Calculated properties

With r²SCAN+rVV10, we obtain for LaAlSe$_3$ in C2/m a C$_{46}$ of 1.7 GPa.
With hybrid DFT (HSE06), we obtain for NaCu$_3$MnSe$_4$ in P$\bar{4}$3m a computed E$_g$ (one spin channel) of 3.01 eV.
Calculations on Sc2Ni in C2/m with DFT (r2SCAN) yield a Sc 3d partial density of states at the Fermi level per eV per Sc atom of 0.75 and a Ni 3d partial density of states at the Fermi level per eV per Ni atom of 0.26.
Calculations on the Mössbauer hyperfine parameters of 99Ru in RuPdZnSn in Pmmm with DFT (r2SCAN) yield a Ru isomer shift relative to Ru metal of -0.77 mm/s, a ruthenium nuclear quadrupole coupling e²Qq of -0.20 mm/s, an electric field gradient V$_{zz}$ at Ru of -2.63 ×10²¹ V/m² and a Ru quadrupolar asymmetry parameter η$_Q$ of 0.60.
With DFT (r2SCAN), we obtain for Ca$_2$PdCu in Fm$\bar{3}$m a minimum calcium–copper bond distance d$_{min}$ of 3.05 angstrom and a minimum calcium–palladium bond distance d$_{min}$ of 3.05 angstrom.
With DFT (r2SCAN), we obtain for ThAu$_2$ in P6/mmm an incompressibility of 116 GPa.
With DFT (r2SCAN), we obtain for Sr$_2$NiGe$_3$ in Pmm2 a shear elastic modulus of 38.0 GPa, an elastic modulus of 93.8 GPa, a Poisson's ratio of 0.24, a density of 5.30 g/cm3, a bulk modulus of 57.6 GPa and a universal elastic anisotropy index of 0.35.
With DFT (r2SCAN), we obtain for YScMg$_4$Zn$_2$ in P$\bar{4}$m2 an incompressibility of 54 GPa.
With DFT (r2SCAN), we obtain for CrRhIr in I4mm an average spin moment per Cr atom including induced moments of 1.89 μ_B.
Calculations on Y$_2$AgGe$_3$ in Fmmm with DFT (r2SCAN) yield a volume per atom of 21.1 Å³ per atom.
With DFT (r2SCAN), we obtain for Ti$_2$Pd$_2$Cu$_2$InGa in P$\bar{4}$m2 an imaginary part of the dielectric constant due to interband transitions at 0.5 eV of 16, an imaginary part of the dielectric constant due to interband transitions at 0.75 eV of 29, an imaginary part of the dielectric constant due to interband transitions at 1 eV of 43, an imaginary part of the dielectric constant due to interband transitions at 1.25 eV of 32, an imaginary part of the dielectric constant due to interband transitions at 1.5 eV of 22 and an imaginary part of the dielectric constant due to interband transitions at 2 eV of 13.
With DFT (r2SCAN), we obtain for Bi4V2O11 in P-1 a C$_{24}$ of 8.4 GPa, a C$_{25}$ of 8.4 GPa, a C$_{26}$ of -15.1 GPa, a C$_{34}$ of 11.7 GPa, a C$_{35}$ of -3.3 GPa and a C$_{36}$ of -6.5 GPa.
Calculations on KTlZrBr$_6$ in P$\bar{3}$1c with r²SCAN+rVV10 yield an electric field gradient V$_{zz}$ at Zr of 0.112 ×10²¹ V/m², a Zr quadrupolar asymmetry parameter η$_Q$ of 0.00, a size of the Zr NMR quadrupolar coupling C$_Q$ of 0.475 MHz, a highest Zr NQR frequency of 0.142 MHz, an electric field gradient V$_{zz}$ at Br of 12.8 ×10²¹ V/m² and a Br quadrupolar asymmetry parameter η$_Q$ of 0.72.
With DFT (r2SCAN), we obtain for BaScGa in P4/nmm an incompressibility of 35 GPa.
Calculations on Rb$_2$CePu$_2$S$_6$ in C2/m with r²SCAN+rVV10 yield a μ$_{0M}$ of 0.35 T and a spin polarization at the Fermi level of 100 %.
With r²SCAN+U, we obtain for K$_2$CrOF$_5$ in Cmcm an average partial charge on potassium by Bader partitioning of 0.91 e, an average partial charge on chromium by Bader partitioning of 2.33 e, an average partial charge on oxygen by Bader partitioning of -0.62 e and an average partial charge on fluorine by Bader partitioning of -0.71 e.
Calculations on Y$_2$AuAl$_3$ in Cm with DFT (r2SCAN) yield an average Bader volume per Y atom of 16.6 Å^3, an average Bader volume per Au atom of 33.9 Å^3 and an average Bader volume per Al atom of 19.7 Å^3.
With hybrid DFT (HSE06), we obtain for CaCd$_2$As$_2$ in P$\bar{3}$m1 a computed minimum direct band gap of 0.96 eV and a computed E$_g$ (with SOC) of 0.87 eV.
Calculations on Ba2Cu2CmNbO8 in P4/mmm with DFT (r2SCAN) yield an electron effective mass m* of 1.10 m_e.
With r²SCAN+rVV10, we obtain for Cd$_2$InBi$_5$ in Cm an average partial charge on cadmium by Bader partitioning of 0.13 e, an average partial charge on indium by Bader partitioning of 0.20 e and an average partial charge on bismuth by Bader partitioning of -0.09 e.
Calculations on Ti$_3$VSb$_2$(PO$_4$)$_6$ in R3 with r²SCAN+U yield an incompressibility of 72 GPa.
Calculations on SrMgAgZn in R3m with DFT (r2SCAN) yield a number of 4d electrons per silver atom in filled states of 9.9, a normalized first moment of the occupied Ag 4d projected density of states about E$_F$ of -5.23 eV, a number of 3d electrons per zinc atom in filled states of 10 and a normalized first moment of the occupied Zn 3d projected density of states about E$_F$ of -7.46 eV.
Calculations on Sr$_4$Hf$_3$SnO$_{12}$ in P$\bar{1}$ with r²SCAN shifted to the HSE06 gap yield a long-wavelength refractive index of 1.94, a clamped-ion dielectric permittivity ε(∞) of 3.76, a refractive index at 589 nm of 1.97, a static electronic birefringence of 0.009, a birefringence (λ = 589 nm) of 0.010 and a V$_d$ of 45.
With r²SCAN+rVV10, we obtain for BaMgBiF in P4/nmm an electron effective mass m* of 0.36 m_e.